DFT results

HSE06 on r2SCAN geometries run on a-InGaZnO4 model prepared by cooling at 270 K/ps, O atom (bonded to 1 In and 3 Ga; 3.80 Å from the defect) at interstitial H (charge +1; as a hydroxyl; nearest metals Ga at 2.3 Å, Ga at 2.5 Å, In at 3.2 Å, Ga at 3.4 Å and In at 3.5 Å) (remark: such values missed their lab check; a learned potential made the glass; includes a lasting rearrangement of the glass) finished: ¹⁷O C_Q = -3.45 MHz